r²SCAN on HSE06 geometries run on 4H-SiC [P6_3mc], fluorine-fluorine pair (F_i–F_C), 4H polytype, charge +1, spin 1/2, on the quasi-cubic site of C, about C1 symmetry, nucleus: Si with 1 F at 1.76 Å and 3 C at 1.83 to 1.85 Å, 3.51 Å from the atom with the most spin (remark: probably depends on the cell's size) finished: ∫(ρ↑ − ρ↓) dV over the atom's Voronoi cell = 0.044 electrons